Computed values

Pd2AuSn [P4/mmm, tetragonal], neutral O interstitial (O_i), 32-atom cell by BEEF-vdW (remark: doubtful: it relaxed to a cell whose proportions differ from the given one's by over 8%) => density of states within about 0.4 eV of the Fermi level 0.429 states/eV per atom
Ge6SnSe8, As incorporated on the Se sublattice (As_Se) (site 4 of 4) in a sheet, 1 in 16 by DFT-r2SCAN => electron affinity 4.9 eV
(11-20)-oriented Co4NiCu2 surface [R-3m, rhombohedral], 3.7 Å film by DFT-r2SCAN => work function 4.3 eV
Hf3Ru2Pd, (101) film, about 12 Å thick ({310} on the underlying cubic axes) by DFT-PBEsol => lattice constant a 3.186 Å, lattice constant b 10.51 Å, mean distance to the nearest neighbour 2.689 Å, height between the outermost atoms 10.70 Å
In2SbP [P-4m2] by DFT-PBEsol => elastic Debye temperature 227.8 K
(1 1 0)-oriented MgZrPd2 surface [P4/mmm, tetragonal], 6.8 Å film by HSEsol => work function 4.1 eV
Sc10Ge4N3 [I4/mmm, tetragonal], C incorporated on the N sublattice (C_N) (site 1 of 2), 1 in 6 by DFT-HSE06 => substitution energy 1.8 eV
Ir4Al3Sn3 [P2/m, monoclinic] by DFT-r2SCAN => mean distance from Al to its 6 nearest neighbours 2.705 Å
Cs6Sn2BiSb5 [P1, triclinic] by DFT-PBEsol (remark: doubtful: it relaxed to a cell whose proportions differ from the given one's by over 8%) => energy of formation -0.4 eV/atom
(1 1 0)-oriented ZrTi3Nb3 surface [P2_1/m, monoclinic], 7.7 Å film by DFT-HSE06 => work function 3.5 eV
(1 1 0)-oriented Sr2PtH6 surface [Cmce, orthorhombic], 7.7 Å film by rev-vdW-DF2 => ionization energy 4.2 eV
AsSeCl, neutral As-on-Se antisite in a sheet, 36-atom cell by DFT (LDA) (remark: doubtful) => work function 5.7 eV
Zr2NiGeSi [C2/m, monoclinic] by DFT-HSE06 => calculated band gap 0.0 eV
YHBrI [R3m, rhombohedral], freestanding sheet, 1 layer by HSE06+D3 => cleavage energy 0.2 J/m2
Sc3Sn5 [P-62m, hexagonal] by PET-OMAD-S (machine-learned potential) => energy of formation -0.5 eV/atom
(0 1 0)-oriented ordered Ga0.8Al0.2As surface [Cm, monoclinic], 4.0 Å film by DFT-r2SCAN => surface energy 0.6 J/m2